{"formula": "VN", "sg": "P-6m2", "case": "Li migration by the vacancy mechanism, on V's site, paired with a vacancy of V", "xc": "PBEsol on r²SCAN geometries", "remark": "not checked against measurements; a structure wasn't relaxed in its final electronic state", "solute–vacancy binding energy (positive = attractive) [eV]": 0.41}
{"formula": "RuTi", "sg": "Pm-3m", "case": "Zn migration by the vacancy mechanism, on Ru's site, paired with a vacancy of Ru", "xc": "optB86b-vdW on r²SCAN geometries", "remark": "not checked against measurements", "solute–vacancy binding energy (positive = attractive) [eV]": 0.03}